Simulation summary

According to r2SCAN+rVV10, the reaction O-AlMeCl* + H2O2 → O-AlCl(OOH)* + CH4 (co-reactant's ligand exchange; following O-H* + AlMe2Cl → O-AlMeCl* + CH4; the grafted Al is bonded to one O and one OH of the surface) on (101)-oriented alpha-cristobalite SiO2 with a silanol number of 4.9 OH/nm2 (all single silanols) (lateral cell size 1.63 nm²) (remark: not checked against measurements) has an initial-state adsorption energy ΔE_ads (negative if energetically favourable) of -0.94 eV, a ΔE from infinitely separated reactants to infinitely separated products of -1.54 eV, a reaction energy at the best site found, after byproduct desorption and relative to the separated reactants of -1.62 eV, a pre-desorption reaction energy E_rxn (vs. separated reactants) of -1.75 eV and an E_des of the gas-phase product of 0.21 eV.
According to RPBE//r2SCAN+rVV10, the reaction SbCl3(g) → SbCl2* + Cl* (dissociative adsorption; SbCl2 goes to the Si rest atom and Cl to the Si adatom) at an adatom and the nearest rest atom (bare Si and bare Si) on clean Si(111)-(2×2) adatom reconstruction (lateral cell area of 1.54 nm²) (remark: not checked against measurements) has a binding energy before reaction (negative if bound) of -0.06 eV and a reaction energy at the most stable site found, from separated reactants to product of -1.68 eV.
According to HSE06-D3(BJ)//r2SCAN+rVV10, the etch step F2(g) → F (on a further Ge) + F (on a further Ge), with the surface's Ge-H parted, and Ge-H and H-F formed (the first reaction of F2 near the Ge-Ge back bond of (*Ge)GeF3; once the site has reacted with 2 HF) on Ge(111):H (1 H per top Ge) (1.25 nm² slab model) (remark: not checked against measurements) has a binding energy of the reactant to the surface (negative if bound) of -0.04 eV and a ΔE_rxn from isolated reactants to product of -4.65 eV.
According to RPBE//r2SCAN+rVV10, the etch step (*N)3SiF + H(g) → (*N)2SiF• + *NH (H• breaking the Si-N back bond, from the N side) on amorphous Si3N4 with 4.3 F and 4.3 NH per nm² (at a site with one Si that starts bonded to F at 1.58, N at 1.73, N at 1.77 and N at 1.80 Å, whose 1.73 Å bond breaks, 1.16 nm² cell) (remark: not checked against measurements; one patch of a glass that a learned potential made; one site of one small amorphous model; the surface is metastable, as it has a lower form) has a binding energy of the reactant to the surface (negative if bound) of -0.01 eV and a reaction energy from separated reactants to product at the most favorable site found of -0.99 eV.